InCuSb (F-43m) (same cell size and shape as AgCuSb) was studied in DFT (r2SCAN), where its electron-phonon coupling constant λ equals 0.369 and its electrons' mean free path at 300 K equals 13.86 nm. HfTaZn (Ima2) was studied in DFT (r2SCAN), where its electron-phonon coupling constant λ equals 0.532 and its electrons' mean free path at 300 K equals 3.091 nm. Within DFT (PBEsol), MoRhAl (Imm2) (same cell size and shape as MoRhCu) is found to have an electron-phonon coupling constant λ of 0.636 and an electrons' mean free path at 300 K of 3.818 nm. RuSi (P21/c) was studied in DFT (PBEsol), where its electron-phonon coupling constant λ equals 0.419 and its electrons' mean free path at 300 K equals 4.035 nm. TaWZr2C4 (P2/m) (same cell size and shape as TaWV2C4) was studied in DFT (r2SCAN), where its electron-phonon coupling constant λ equals 0.524 and its electrons' mean free path at 300 K equals 7.454 nm. NbHf3C4 (Pmmm) was studied in DFT (r2SCAN), where its electron-phonon coupling constant λ equals 0.447 and its electrons' mean free path at 300 K equals 8.286 nm. Within DFT (PBEsol), Sc3S4 (I4/mmm) (-0.8% biaxial strain in the (100) plane) is found to have an electron-phonon coupling constant λ of 0.244 and an electrons' mean free path at 300 K of 10.54 nm. La2ZnSi (Fm-3m) (same cell size and shape as La2AgSi) was studied in DFT (PBEsol), where its electron-phonon coupling constant λ equals 0.502 and its electrons' mean free path at 300 K equals 5.278 nm. Sc3Ru2Pt (Cmmm) (same cell size and shape as Sc3Ru2Ni) was studied in DFT (r2SCAN), where its electron-phonon coupling constant λ equals 0.147 and its electrons' mean free path at 300 K equals 25.02 nm. Within DFT (r2SCAN), ScPdSn (F-43m) (on the lattice of ScNiSn) is found to have an electron-phonon coupling constant λ of 0.416 and an electrons' mean free path at 300 K of 5.167 nm. Within DFT (PBEsol), V3Ru (Immm) is found to have an electron-phonon coupling constant λ of 0.310 and an electrons' mean free path at 300 K of 10.66 nm. LaIr (Cmcm) was studied in DFT (PBEsol), where its electron-phonon coupling constant λ equals 0.155 and its electrons' mean free path at 300 K equals 16.50 nm.